HSE06 gives the point defect $\mathrm{Cd_{Sb}}$ in Nb$_5$Ge$_2$Sb (Fmmm, #69) (1/4 substitution) a substitutional energy of 1.39 eV. PBEsol predicts that BaIrGaO$_6$ (P312, #149) has an average volume per atom of 14.6 Å³/atom.